{"compound": "Lu2AsTe", "space_group": "#194", "method": "r²SCAN+rVV10", "shear modulus [GPa]": 53, "Young's modulus [GPa]": 132}
{"compound": "Ni3InGeSi", "space_group": "#187", "method": "r2SCAN", "shear modulus [GPa]": 74, "Young's modulus [GPa]": 190}
{"compound": "Mg7NiO8", "space_group": "#129", "method": "r²SCAN+U", "shear modulus [GPa]": 131, "Young's modulus [GPa]": 313}
{"compound": "triclinic WO3", "method": "r²SCAN+U", "shear modulus [GPa]": 45, "Young's modulus [GPa]": 100}
{"compound": "Na3BiSe3", "space_group": "#217", "method": "r²SCAN+rVV10", "shear modulus [GPa]": 8, "Young's modulus [GPa]": 21}
{"compound": "SrPtBi", "space_group": "#187", "method": "r²SCAN+rVV10", "shear modulus [GPa]": 22, "Young's modulus [GPa]": 59}
{"compound": "Sc3O4F", "space_group": "#63", "method": "r2SCAN", "shear modulus [GPa]": 55, "Young's modulus [GPa]": 145}
{"compound": "HfW2O8", "space_group": "#15", "method": "r²SCAN+rVV10", "shear modulus [GPa]": 54, "Young's modulus [GPa]": 142}
{"compound": "YOF", "space_group": "#13", "method": "r2SCAN", "shear modulus [GPa]": 63, "Young's modulus [GPa]": 161}
{"compound": "BiScSe3", "space_group": "#160", "method": "r2SCAN", "shear modulus [GPa]": 16, "Young's modulus [GPa]": 40}
{"compound": "LiY4N4", "space_group": "#139", "method": "r2SCAN", "shear modulus [GPa]": 91, "Young's modulus [GPa]": 217}
{"compound": "Sc3CoGa11", "space_group": "#123", "method": "r2SCAN", "shear modulus [GPa]": 51, "Young's modulus [GPa]": 128}